First-principles data

Sb1 Se1 (C2/m) was studied in r²SCAN+D3(BJ), where its density of states within about 0.2 eV of the Fermi level equals 0.072 states/eV per atom. Within BEEF-vdW, the neutral P interstitial in TaAs2 (tantalum diarsenide) (C2/m) (36-atom host supercell, As-rich regime) (remark: doubtful: it includes the strain energy of another functional's geometry) is found to have a formation energy of 4.5 eV.